Calculated properties

According to DFT (PBEsol), Cu2NiRh [No. 166] has a longitudinal sound speed in the polycrystalline material of 5.668 km s⁻¹, a polycrystalline transverse sound velocity of 2.917 km s⁻¹ and an elastic Debye temperature θD of 427.1 K.
According to HISS, the tetragonal YSi2(110) surface (5.5 Å thin film) has an E_vac − EF of 3.93 eV. In experiments on YSi2 (phase not stated), the work function is 3.48 eV (thermionic emission).
At the DFT (r2SCAN) level, a neutral N vacancy (site 4 of 4) in GaAl3N4 [Cc] (32-atom cell) shows a mean outward NN displacement Δr around the defect of -0.029 angstrom and a greatest distance moved by any host atom of 0.101 angstrom.
According to SevenNet-0 (machine-learned potential), Y8O3N [No. 21] has a compression modulus of 101 GPa.
At the DFT (r2SCAN) level, AgPd4 [No. 166] shows a volume of 15.3 A^3/atom.
According to r²SCAN+D3(BJ)-ATM, TaGaO4 [No. 109] has an average electron effective mass of 0.91 m_e.
At the PBEsol+DMFT level, NiRuMo [No. 11] shows a largest long-lived d-shell local moment in the paramagnetic state of 0.092 μ_B, a maximum instantaneous local moment of a d shell of 1.773 μ_B and a mass enhancement factor of 1.273.
According to hybrid DFT (HSE06), the PdMoV2(110) surface [No. 123] (6.5 Å thin film) has an E_vac − EF of 4.48 eV.
According to vdW-DF-C09, the CdPb2Se3(10-10) surface [No. 164] (7.3 Å thin film) has an electron affinity of 3.92 eV.
According to hybrid DFT (HSE06), a (010)-oriented slab of InBi2SbTe6 (about 10 Å thick, orientation given in the ordered crystal's axes, with scandium in place of the outermost antimony) has an E_vac − EF of 4.05 eV.
At the LDA (VWN) level, CsSmS2 [P63/mmc] shows a density of states within about 0.4 eV of the Fermi energy of 2.090 states/eV per atom, a spin polarization around the Fermi energy of 99.80 % and a max. atomic spin moment ms of 5.302 μ_B.
According to hybrid DFT (HSE06), Cd incorporated on the In sublattice (CdIn) (7-fold site) in In4Pt3 [No. 166] (site fraction 1/16) has a ΔE_sub of 0.44 eV.
At the hybrid DFT (HSE06) level, Sn incorporated on the Sb sublattice (SnSb) in a sheet of Bi2Sb2Ga2Te9 (site fraction 1/4) shows a ΔE_sub of 0.05 eV.
At the DFT (r2SCAN) level, the Sn2SSe2Te(110) surface [No. 44] (10.9 Å thin film) (remark: doubtful: it includes the strain energy of another functional's geometry) shows an E_surf of 0.28 J m-2.
At the DFT (PBEsol) level, the SnPb3Se2Te2(010) surface [No. 8] (6.6 Å thin film) shows an E_surf of 0.46 J m-2.
According to r²SCAN+D3(BJ)-ATM, Zn2CdMg2S5 [No. 119] has an E_f of -1.25 eV per atom.
At the DFT (PBEsol) level, the Ga2SSe2(010) surface [No. 8] (5.6 Å thin film) shows a calculated band gap of 1.74 eV.
According to r²SCAN-L, a neutral In vacancy in HgIn2S4 [I41/amd] (28-atom cell) has a net spin magnetic moment per cell of 3 μ_B and a max. atomic spin moment ms of 0.313 μ_B.
According to WC, Al2Sc3As3Se3 [No. 25] has a volume of 27.2 A^3/atom.
At the rMS-RPBEl level, Re2NiO8 [No. 164] shows a magnetic moment per atom of 0.18 μB/atom.
According to hybrid DFT (HSE06), the AlGa2NP2(100) surface [No. 119] (3.6 Å thin film) has an electron affinity of 3.65 eV.
At the rSCAN level, Ga2AlAsTe3 [Cm] shows a calculated band gap of 0.36 eV.
According to hybrid DFT (HSE06), Pd incorporated on the Au sublattice (PdAu) in AuRu2Y5 [No. 69] (site fraction 1/4) has a density of states within about 0.4 eV of the Fermi energy of 0.629 states/eV per atom.
At the DD-r²SCANH level, Sn incorporated on the vanadium sublattice (Sn_V) in VLiRb2S4 [No. 70] (site fraction 1/4) shows a calculated energy gap between occupied and unoccupied states of 0.000 eV.